First-principles data

DD-PBE0 on HSE06 geometries predicts that indium-site magnesium next to an indium vacancy in bixbyite indium(III) oxide [No. 206] (charge 0, spin 1, on the In site with 6 O at a mean 2.18 Å and the In site with 6 O at a mean 2.19 Å, about C1 symmetry, nucleus: In with 5 O at 2.09 to 2.16 Å, 3.71 Å from the atom with the most spin) (remark: the isotropic part lacks core polarization) has a ¹¹⁵In isotropic hyperfine constant of -9.32 MHz and an axial component of the ¹¹⁵In hyperfine tensor, (A∥ − a_iso)/2 of 0.73 MHz.
DD-PBE0 on HSE06 geometries predicts that gallium-site chromium in InGaZnO4 (IGZO) [No. 10] (Ga and Zn ordered in rows, charge +2, spin 1/2, about Cs symmetry, nucleus: In with 6 O at 2.13 to 2.27 Å, 3.61 Å from the atom with the most spin, mean of 2 alike) (remark: the isotropic part lacks core polarization) has a ¹¹⁵In isotropic hyperfine constant of 17.8 MHz and an axial component of the ¹¹⁵In hyperfine tensor, (A∥ − a_iso)/2 of 2.51 MHz.